Simulation summary

- gas-phase ligand exchange between RhH2F4 and AlH3 to form RhH3F3 and AlH2F: ωB97X-D3(BJ) (remark: a species has a lower, rearranged form; a species is a high-lying quartet, not what would really form) ΔS_rxn at 298 K and 1 bar 19.3 J/(mol K), zero-point energy difference (products minus reactants) 11.6 kJ mol⁻¹
- gas-phase oxidative addition Ru(PhEt) + SiHCl3 → RuH(SiCl3)(PhEt), PhEt: ethylbenzene: ωB97X-D3(BJ) (ωB97X-V for some structures) (remark: an atom bridges the metal and another atom in the product) ΔS_rxn at 298 K and 1 bar -191.3 J/(mol K), zero-point energy difference (products minus reactants) 7.5 kJ mol⁻¹
- gas-phase ligand exchange between Co(CH2CHCH2)(CO)3 and Al(C2H5)3 to form Co(C2H5)(CO)3 and Al(CH2CHCH2)(C2H5)2: ωB97X-D3(BJ) ΔS_rxn at 298 K and 1 bar -1.3 J/(mol K), zero-point energy difference (products minus reactants) 0.5 kJ mol⁻¹
- TaBr3Cl2 + HCl → TaBr2Cl3 + HBr (gas-phase protonolysis): ωB97X-D3(BJ) ΔS_rxn at 298 K and 1 bar 11.3 J/(mol K), zero-point energy difference (products minus reactants) -0.6 kJ mol⁻¹
- gas-phase protonolysis Al(CH3CH(CH3)O)(CH3)2 + N2H4 → Al(CH3CH(CH3)O)(NH2NH)(CH3) + CH4: ωB97X-D3(BJ) ΔS_rxn at 298 K and 1 bar -49.7 J/(mol K), zero-point energy difference (products minus reactants) -1.5 kJ mol⁻¹
- gas-phase ligand exchange between WH3(O)Cl and SiH4 to form WH4(O) and SiH3Cl: ωB97X-D3(BJ) ΔS_rxn at 298 K and 1 bar 17.3 J/(mol K), zero-point energy difference (products minus reactants) -1.8 kJ mol⁻¹
- the gas-phase protolysis MoO2(acac)2 + HCl → MoO2(acac)Cl + Hacac, Hacac: acetylacetone (enol), acac: acetylacetonate: ωB97X-D3(BJ) ΔS_rxn at 298 K and 1 bar 54.7 J/(mol K), zero-point energy difference (products minus reactants) 11.2 kJ mol⁻¹
- gas-phase reaction NH3 + SiCl(OSiH3)3 → HCl + Si(NH2)(OSiH3)3, second reactant: a molecular model of a chloride; surface modeled: silica: ωB97X-D3(BJ) ΔS_rxn at 298 K and 1 bar -0.8 J/(mol K)
- gas-phase reaction between TaCl5 and SiHCl yielding the insertion product Ta(SiHCl2)Cl4: ωB97X-D3(BJ) (remark: an atom bridges the metal and another atom in the product) ΔS_rxn at 298 K and 1 bar -161.9 J/(mol K), zero-point energy difference (products minus reactants) 11.1 kJ mol⁻¹
- gas-phase SiHCl3 activation by PtCl2(CO)2 through oxidative addition to yield PtH(SiCl3)Cl2(CO)2: ωB97X-D3(BJ) ΔS_rxn at 298 K and 1 bar -164.2 J/(mol K), zero-point energy difference (products minus reactants) 2.8 kJ mol⁻¹
- the gas-phase protolysis SiBr3OH + H2O → SiBr2(OH)2 + HBr: ωB97X-D3(BJ) ΔS_rxn at 298 K and 1 bar -1.0 J/(mol K), zero-point energy difference (products minus reactants) -5.7 kJ mol⁻¹
- IrF6 + CH3SH → Ir(CH3S)F5 + HF (gas-phase protonolysis): ωB97X-D3(BJ) (remark: spin-contaminated; a ground state's spin is unsure) ΔS_rxn at 298 K and 1 bar 2.5 J/(mol K), zero-point energy difference (products minus reactants) -5.0 kJ mol⁻¹